Simulation summary

Formula, Space group, Case, Theory, Result
radium (Ra), Im3̄m, "(110) surface plane, 14.3 Å thin film", GGA-PBEsol, mean density of states in a window of roughly ±0.2 eV centred on EF 1.061 states/eV per atom
Ta2NbGe6, C222, -, MACE-MPA-0 (machine-learned potential), isotropic shear modulus μ (Hill approximation) 116.3 GPa; Young's modulus (Voigt–Reuss–Hill average) 288.5 GPa; maximum phonon frequency at Γ (simulation cell) 248.1 cm⁻¹; ΔE_mix vs. P6222 TaGe₂ and P6222 NbGe₂ -0.507 meV atom⁻¹